trigonal ordered RuNiSi0.5Ge0.5 [P3m1, no. 156]; DFT-PBE; lattice parameter a 4.108 Å; c-axis length 5.167 Å; density ρ 9.242 g cm⁻³; average distance from each atom to its closest neighbor 2.446 Å; shortest nearest-neighbor distance 2.417 Å
GeBiSbTe4, sheet; LAK; calculated largest energy gap near the Fermi level 0.625 eV; calculated gap between the highest occupied and lowest unoccupied levels 0.625 eV
InN, (10-10) film, about 12 Å thick, with B for the outermost In; DFT (LDA) (remark: doubtful: the gap is so narrow that the bands may be crossed or inverted); calculated band gap E_g 0.11 eV
trigonal NbSi3C4 [P3m1, no. 156], vanadium replacing Nb, 1 of 4 replaced; DFT-PBEsol; ΔE_sub -0.39 eV
Y2ScAlN4 [R-3m], C substituting for N (next to 3 Al and 3 Y), 1 in 16; BLYP; total magnetization of the cell 0.932 Bohr magnetons; largest on-site spin moment 0.510 Bohr magnetons
Sn2GeS2Se4, neutral Sn-on-Se antisite (SnSe) (site 3 of 4) in a sheet, vs. pure elements, 27 atoms/cell; DFT-r2SCAN (remark: doubtful: it includes the strain energy of another functional's geometry); energy of formation 0.73 eV
wurtzite ZnO [P63mc], (10-10) surface, 8.5 Å film; DFT-PBE; electron affinity 4.80 eV [measured: electron affinity 4.6 eV (single crystal, (10-10) face, sputtered and annealed, extrapolated to time zero after annealing, ARUPS)]
tetragonal BiClF2 [P4/mmm, no. 123]; PET-MAD-S 1.6 (machine-learned potential); mean atomic volume 27.7 Å3/atom
Mg2Zn3O5 [R3m], N substituting for O (site 4 of 5), 6.67% N; DFT-PBE; total magnetization of the cell 0.997 Bohr magnetons; largest on-site spin moment 0.465 Bohr magnetons
orthorhombic ordered Hf0.5Ti0.5C [Pmmn, no. 59], (010) facet, t_film = 4.5 Å; DFT-PBE; average distance from each atom to its closest neighbor 2.145 Å; separation of the film's two opposite outermost atomic planes 2.236 Å; shortest nearest-neighbor distance 2.073 Å
tetragonal LiCoO2 [P4/mmm, no. 123], (110) facet, t_film = 4.2 Å; DFT-PBE; average distance from each atom to its closest neighbor 1.899 Å; separation of the film's two opposite outermost atomic planes 2.540 Å; shortest nearest-neighbor distance 1.899 Å
reidite (ZrSiO4) [I41/a]; DFT (LDA); calculated lowest direct band-gap energy E_dir 4.334 eV
rhombohedral GeTe; HSE06@PBE; calculated band gap E_g 0.63 eV [measured: optical gap 0.8 eV (crystalline, approximate absorption edge, probably Burstein-shifted above the true gap)]
tetragonal SnPbSe2 [P4/mmm, no. 123]; DFT-PBE (remark: doubtful: it includes the strain energy of another functional's geometry); enthalpy of mixing ΔH_mix from the Fm-3m end members PbSe and SnSe 6.775 meV per atom
monoclinic ordered CdSe0.1S0.1Te0.8 [Pm, no. 6]; DFT-PBEsol; mean bond length at the S site for 4-fold coordination 2.609 Å; mean bond length at the Se site for 4-fold coordination 2.703 Å
tetragonal Ti4Mn2BeOs [P4/mmm, no. 123]; DFT-r2SCAN (remark: doubtful: it includes the strain energy of another functional's geometry); enthalpy of mixing ΔH_mix from the Fm-3m end members Ti2MnOs and Ti2MnBe 37.74 meV per atom
orthorhombic In2AlP3 [Imm2, no. 44]; r2SCAN+D3(BJ) (remark: doubtful: it includes the strain energy of another functional's geometry); formation energy per atom -0.49 eV/atom
Pt4Pd [C2/m]; EAM (force field); polycrystalline shear modulus in the Voigt-Reuss-Hill approximation 64.03 GPa; Young's modulus (Voigt–Reuss–Hill average) 178.6 GPa
tetragonal V2CN [P4/mmm, no. 123], (110) facet, t_film = 6.2 Å; DFT-PBE; average distance from each atom to its closest neighbor 1.998 Å; separation of the film's two opposite outermost atomic planes 4.348 Å; shortest nearest-neighbor distance 1.908 Å
Pb3Se2Te [C2/m], (010) surface, 6.7 Å film; DFT-PBE; average distance from each atom to its closest neighbor 3.067 Å; separation of the film's two opposite outermost atomic planes 4.666 Å; shortest nearest-neighbor distance 3.030 Å
trigonal In3PAs2 [P3m1, no. 156], C replacing P (CP), 1 of 4 replaced; DFT-PBEsol; lattice parameter a 4.183 Å; c-axis length 10.37 Å; ⟨d_NN⟩ (dopant site, 4-fold coordination) 2.227 Å; volume change per atom -3.974 %
rhombohedral Li5Sn2 [R-3m, no. 166], neutral vacant Sn site (VSn), Sn-rich limit, 28-atom supercell; DFT-PBE (remark: doubtful); energy of formation 1.68 eV
ThCr2Si2-type KNi2Se2 [I4/mmm], neutral K vacancy, 25-atom cell; DFT-PBE; mean radial displacement of the defect's first coordination shell (positive outward) -0.019 Å; maximum host-atom displacement Δr_max 0.128 Å
trigonal CdAs2O6 [P-31m, no. 162]; DFT-PBEsol; lattice parameter a 4.898 Å; c-axis length 4.889 Å; density ρ 5.855 g cm⁻³; average distance from each atom to its closest neighbor 1.910 Å; shortest nearest-neighbor distance 1.860 Å [measured: a = 4.83, c = 4.87 Å (PbSb2O6 type)]